Computed values

| compound | system | method | WBI of the Zn–S bond to the leaving group | intrinsic atomic orbital partial charge on the central zinc atom [e] | IAO charge on the leaving S [e] |
|---|---|---|---|---|---|
| the transition state in the aqueous cleavage of the Zn-S bond of Zn(OH)(H2O)2-SH (a cluster model of ZnS) by acid hydrolysis with H3O⁺ | 3 further explicit waters, etchant at 1 mol/L, hydrolysis; at this point: Zn-S breaks | ωB97M-V/SMD//B3LYP-D4 | 0.04 | 1.56 | -0.81 |